Calculated properties

rigid-ion Morse (force field) predicts that ordered Si0.5Ge0.5O2 [Cmmm, no. 65] (-2.25% biaxial strain in the (001) plane, other dimensions held) has an energy relative to the unstrained cell of 19.36 meV/atom and a mean in-plane stress, positive in tension of -16.62 GPa.

PET-OMat-S (machine-learned potential) gives HfSnS4 [P21/m] a volume of 22 Å³/atom.